[HSE06 + spin-orbit coupling] SrCaYBiO6 (P-1), electrons: thermopower S with 1e+18 carriers/cm³ at 600 K = -599 uV/K, thermopower S with 1e+19 carriers/cm³ at 600 K = -403 uV/K, thermopower S with 1e+20 carriers/cm³ at 600 K = -225 uV/K, thermopower S with 1e+21 carriers/cm³ at 600 K = -98 uV/K
[HSE06 + spin-orbit coupling] BaAuTeF (P4/nmm), electrons: thermopower S with 1e+18 carriers/cm³ at 600 K = -505 uV/K, thermopower S with 1e+19 carriers/cm³ at 600 K = -309 uV/K, thermopower S with 1e+20 carriers/cm³ at 600 K = -135 uV/K, thermopower S with 1e+21 carriers/cm³ at 600 K = -43 uV/K
[HSE06 + spin-orbit coupling] orthorhombic La2Te2S (Cmc2_1), electron carriers: thermopower S with 1e+18 carriers/cm³ at 600 K = -508 uV/K, thermopower S with 1e+19 carriers/cm³ at 600 K = -312 uV/K, thermopower S with 1e+20 carriers/cm³ at 600 K = -137 uV/K, thermopower S with 1e+21 carriers/cm³ at 600 K = -28 uV/K
[HSE06 + spin-orbit coupling] orthorhombic K2NaAlP2 (potassium sodium aluminum phosphide) (Ibam), electron carriers: thermopower S with 1e+18 carriers/cm³ at 600 K = -529 uV/K, thermopower S with 1e+19 carriers/cm³ at 600 K = -339 uV/K, thermopower S with 1e+20 carriers/cm³ at 600 K = -179 uV/K, thermopower S with 1e+21 carriers/cm³ at 600 K = -65 uV/K
[r²SCAN + spin-orbit coupling] hexagonal ZnWN2 (zinc tungsten nitride) (P6_3/mmc), electron carriers (remark: The undoped crystal's own electrons and holes change the coefficient by 10 μV/K or more up to 10¹⁸ per cm³ at 600 K and up to 10¹⁹ at 900 K, and the second set's often at heavier doping and lower temperature too. Those values hang on the gap, and on giving electrons and holes the same relaxation time. r2SCAN usually makes a gap too narrow. HSE06 gives these bands a gap of 0.95 eV): thermopower S with 1e+18 carriers/cm³ at 600 K = -413 uV/K, thermopower S with 1e+19 carriers/cm³ at 600 K = -443 uV/K, thermopower S with 1e+20 carriers/cm³ at 600 K = -255 uV/K, thermopower S with 1e+21 carriers/cm³ at 600 K = -96 uV/K
[r²SCAN + spin-orbit coupling] trigonal Ge2As2Te5 (P-3m1), valence-band holes (remark: The undoped crystal's own electrons and holes change the coefficient by 10 μV/K or more up to 10¹⁸ per cm³ at 300 K, up to 10¹⁹ at 600 K and up to 10²⁰ at 900 K, and the second set's often at heavier doping and lower temperature too. Those values hang on the gap, and on giving electrons and holes the same relaxation time. r2SCAN usually makes a gap too narrow. HSE06 gives these bands a gap of 0.37 eV): thermopower S with 1e+18 carriers/cm³ at 600 K = 47 uV/K, thermopower S with 1e+19 carriers/cm³ at 600 K = 176 uV/K, thermopower S with 1e+20 carriers/cm³ at 600 K = 228 uV/K, thermopower S with 1e+21 carriers/cm³ at 600 K = 73 uV/K
[HSE06 + spin-orbit coupling] tetragonal PbS2 (lead sulfide) (I4/mcm), valence-band holes: thermopower S with 1e+18 carriers/cm³ at 600 K = 110 uV/K, thermopower S with 1e+19 carriers/cm³ at 600 K = 171 uV/K, thermopower S with 1e+20 carriers/cm³ at 600 K = 56 uV/K
[HSE06 + spin-orbit coupling] K2Au2SnS4 (P-1), electrons: thermopower S with 1e+18 carriers/cm³ at 600 K = -492 uV/K, thermopower S with 1e+19 carriers/cm³ at 600 K = -297 uV/K, thermopower S with 1e+20 carriers/cm³ at 600 K = -127 uV/K, thermopower S with 1e+21 carriers/cm³ at 600 K = -64 uV/K
[HSE06 + spin-orbit coupling] SrGa4O7 (Pmn21), electrons: thermopower S with 1e+18 carriers/cm³ at 600 K = -453 uV/K, thermopower S with 1e+19 carriers/cm³ at 600 K = -259 uV/K, thermopower S with 1e+20 carriers/cm³ at 600 K = -98 uV/K
[r²SCAN + spin-orbit coupling] BaCuSb (P63/mmc), holes (remark: The undoped crystal's own electrons and holes change the coefficient by 10 μV/K or more up to 10²⁰ per cm³ at 300 K, up to 10²⁰ at 600 K and up to 10²⁰ at 900 K, and the second set's often at heavier doping and lower temperature too. Those values, of which some even have their sign reversed, hang on the overlap, and on giving electrons and holes the same relaxation time. r2SCAN can close a real gap. HSE06 gives these bands no gap): thermopower S with 1e+18 carriers/cm³ at 600 K = -5 uV/K, thermopower S with 1e+19 carriers/cm³ at 600 K = -1 uV/K, thermopower S with 1e+20 carriers/cm³ at 600 K = 37 uV/K, thermopower S with 1e+21 carriers/cm³ at 600 K = 36 uV/K
[r²SCAN + spin-orbit coupling] monoclinic NaAuSe2 (sodium gold selenide) (P2_1/c), valence-band holes (remark: The undoped crystal's own electrons and holes change the coefficient by 10 μV/K or more up to 10¹⁹ per cm³ at 900 K, and the second set's often at heavier doping and lower temperature too. Those values hang on the gap, and on giving electrons and holes the same relaxation time. r2SCAN usually makes a gap too narrow. HSE06 gives these bands a gap of 1.56 eV): thermopower S with 1e+18 carriers/cm³ at 600 K = 742 uV/K, thermopower S with 1e+19 carriers/cm³ at 600 K = 544 uV/K, thermopower S with 1e+20 carriers/cm³ at 600 K = 348 uV/K, thermopower S with 1e+21 carriers/cm³ at 600 K = 166 uV/K
[HSE06 + spin-orbit coupling] KLi2As (Pmmn), electrons: thermopower S with 1e+18 carriers/cm³ at 600 K = -415 uV/K, thermopower S with 1e+19 carriers/cm³ at 600 K = -224 uV/K, thermopower S with 1e+20 carriers/cm³ at 600 K = -80 uV/K
[r²SCAN + spin-orbit coupling] Cs3PtH5 (P4/mbm), electrons: thermopower S with 1e+18 carriers/cm³ at 600 K = -633 uV/K, thermopower S with 1e+19 carriers/cm³ at 600 K = -435 uV/K, thermopower S with 1e+20 carriers/cm³ at 600 K = -242 uV/K, thermopower S with 1e+21 carriers/cm³ at 600 K = -81 uV/K
[HSE06 + spin-orbit coupling] Ni2In-type SrF2, electron carriers: thermopower S with 1e+18 carriers/cm³ at 600 K = -498 uV/K, thermopower S with 1e+19 carriers/cm³ at 600 K = -303 uV/K, thermopower S with 1e+20 carriers/cm³ at 600 K = -128 uV/K
[HSE06 + spin-orbit coupling] orthorhombic NaNb3O8 (sodium niobium oxide) (Ibam), valence-band holes: thermopower S with 1e+18 carriers/cm³ at 600 K = 750 uV/K, thermopower S with 1e+19 carriers/cm³ at 600 K = 551 uV/K, thermopower S with 1e+20 carriers/cm³ at 600 K = 353 uV/K, thermopower S with 1e+21 carriers/cm³ at 600 K = 155 uV/K
[r²SCAN + spin-orbit coupling] tetragonal Ba4Zr3TiO12 (barium zirconium titanium oxide) (I4mm), valence-band holes: thermopower S with 1e+18 carriers/cm³ at 600 K = 808 uV/K, thermopower S with 1e+19 carriers/cm³ at 600 K = 610 uV/K, thermopower S with 1e+20 carriers/cm³ at 600 K = 412 uV/K, thermopower S with 1e+21 carriers/cm³ at 600 K = 217 uV/K
[HSE06 + spin-orbit coupling] tetragonal GaO (gallium oxide) (P4_12_12), valence-band holes (remark: The holes are so heavy that they may hop rather than move in bands, which the calculation assumes): thermopower S with 1e+18 carriers/cm³ at 600 K = 858 uV/K, thermopower S with 1e+19 carriers/cm³ at 600 K = 660 uV/K, thermopower S with 1e+20 carriers/cm³ at 600 K = 461 uV/K, thermopower S with 1e+21 carriers/cm³ at 600 K = 259 uV/K
[HSE06 + spin-orbit coupling] triclinic In2SiS3 (P-1), valence-band holes: thermopower S with 1e+18 carriers/cm³ at 600 K = 527 uV/K, thermopower S with 1e+19 carriers/cm³ at 600 K = 330 uV/K, thermopower S with 1e+20 carriers/cm³ at 600 K = 142 uV/K, thermopower S with 1e+21 carriers/cm³ at 600 K = 34 uV/K
[r²SCAN + spin-orbit coupling] 4H-ZnSe, electron carriers: thermopower S with 1e+18 carriers/cm³ at 600 K = -324 uV/K, thermopower S with 1e+19 carriers/cm³ at 600 K = -146 uV/K, thermopower S with 1e+20 carriers/cm³ at 600 K = -45 uV/K
[HSE06 + spin-orbit coupling] monoclinic Ba2Pd(AsO4)2 (C2/m), valence-band holes (remark: The holes are so heavy that they may hop rather than move in bands, which the calculation assumes): thermopower S with 1e+18 carriers/cm³ at 600 K = 784 uV/K, thermopower S with 1e+19 carriers/cm³ at 600 K = 586 uV/K, thermopower S with 1e+20 carriers/cm³ at 600 K = 387 uV/K, thermopower S with 1e+21 carriers/cm³ at 600 K = 182 uV/K
[HSE06 + spin-orbit coupling] tetragonal Ti2ReB2 (titanium rhenium boride) (P4/mbm), valence-band holes: thermopower S with 1e+18 carriers/cm³ at 600 K = 12 uV/K, thermopower S with 1e+19 carriers/cm³ at 600 K = 12 uV/K, thermopower S with 1e+20 carriers/cm³ at 600 K = 12 uV/K, thermopower S with 1e+21 carriers/cm³ at 600 K = 12 uV/K
[r²SCAN + spin-orbit coupling] NiAs-type BaO (P63/mmc), electrons: thermopower S with 1e+18 carriers/cm³ at 600 K = -617 uV/K, thermopower S with 1e+19 carriers/cm³ at 600 K = -419 uV/K, thermopower S with 1e+20 carriers/cm³ at 600 K = -228 uV/K, thermopower S with 1e+21 carriers/cm³ at 600 K = -82 uV/K
[HSE06 + spin-orbit coupling] rhombohedral AgTaWO6 (silver tantalum tungsten oxide) (R3), electron carriers: thermopower S with 1e+18 carriers/cm³ at 600 K = -726 uV/K, thermopower S with 1e+19 carriers/cm³ at 600 K = -528 uV/K, thermopower S with 1e+20 carriers/cm³ at 600 K = -334 uV/K, thermopower S with 1e+21 carriers/cm³ at 600 K = -152 uV/K
[HSE06 + spin-orbit coupling] Ba2SrB2S6 (C2/m), electrons: thermopower S with 1e+18 carriers/cm³ at 600 K = -597 uV/K, thermopower S with 1e+19 carriers/cm³ at 600 K = -401 uV/K, thermopower S with 1e+20 carriers/cm³ at 600 K = -222 uV/K, thermopower S with 1e+21 carriers/cm³ at 600 K = -99 uV/K
[HSE06 + spin-orbit coupling] monoclinic PdSnS3 (palladium tin sulfide) (C2/m), electron carriers: thermopower S with 1e+18 carriers/cm³ at 600 K = -564 uV/K, thermopower S with 1e+19 carriers/cm³ at 600 K = -367 uV/K, thermopower S with 1e+20 carriers/cm³ at 600 K = -184 uV/K, thermopower S with 1e+21 carriers/cm³ at 600 K = -75 uV/K
[HSE06 + spin-orbit coupling] tetragonal KSn2Cl5 (potassium tin chloride) (I4/mcm), valence-band holes: thermopower S with 1e+18 carriers/cm³ at 600 K = 720 uV/K, thermopower S with 1e+19 carriers/cm³ at 600 K = 521 uV/K, thermopower S with 1e+20 carriers/cm³ at 600 K = 323 uV/K, thermopower S with 1e+21 carriers/cm³ at 600 K = 129 uV/K
[r²SCAN + spin-orbit coupling] monoclinic intermetallic SrHg2Sn2 (C2/m), electron carriers (remark: The undoped crystal's own electrons and holes change the coefficient by 10 μV/K or more up to 10²¹ per cm³ at 300 K, up to 10²¹ at 600 K and up to 10²¹ at 900 K, and the second set's often at heavier doping and lower temperature too. Those values hang on the overlap, and on giving electrons and holes the same relaxation time. r2SCAN can close a real gap): thermopower S with 1e+18 carriers/cm³ at 600 K = -8 uV/K, thermopower S with 1e+19 carriers/cm³ at 600 K = -8 uV/K, thermopower S with 1e+20 carriers/cm³ at 600 K = -8 uV/K, thermopower S with 1e+21 carriers/cm³ at 600 K = -7 uV/K
[HSE06 + spin-orbit coupling] hexagonal W3MoSe4S4 (P-6m2), valence-band holes: thermopower S with 1e+18 carriers/cm³ at 600 K = 479 uV/K, thermopower S with 1e+19 carriers/cm³ at 600 K = 283 uV/K, thermopower S with 1e+20 carriers/cm³ at 600 K = 117 uV/K, thermopower S with 1e+21 carriers/cm³ at 600 K = 61 uV/K
[HSE06 + spin-orbit coupling] α-BaZr(PO4)2 (C2/m), holes: thermopower S with 1e+18 carriers/cm³ at 600 K = 787 uV/K, thermopower S with 1e+19 carriers/cm³ at 600 K = 589 uV/K, thermopower S with 1e+20 carriers/cm³ at 600 K = 391 uV/K, thermopower S with 1e+21 carriers/cm³ at 600 K = 196 uV/K
[r²SCAN + spin-orbit coupling] rhombohedral Li4SrP2 (lithium strontium phosphide) (R-3m), electron carriers: thermopower S with 1e+18 carriers/cm³ at 600 K = -617 uV/K, thermopower S with 1e+19 carriers/cm³ at 600 K = -420 uV/K, thermopower S with 1e+20 carriers/cm³ at 600 K = -229 uV/K, thermopower S with 1e+21 carriers/cm³ at 600 K = -82 uV/K
[HSE06 + spin-orbit coupling] tetragonal MgCd3Te4 (magnesium cadmium telluride) (I-42m), electron carriers: thermopower S with 1e+18 carriers/cm³ at 600 K = -324 uV/K, thermopower S with 1e+19 carriers/cm³ at 600 K = -146 uV/K, thermopower S with 1e+20 carriers/cm³ at 600 K = -45 uV/K
[HSE06 + spin-orbit coupling] C8H8O4Zn (P-1), electrons: thermopower S with 1e+18 carriers/cm³ at 600 K = -620 uV/K, thermopower S with 1e+19 carriers/cm³ at 600 K = -422 uV/K, thermopower S with 1e+20 carriers/cm³ at 600 K = -225 uV/K, thermopower S with 1e+21 carriers/cm³ at 600 K = -43 uV/K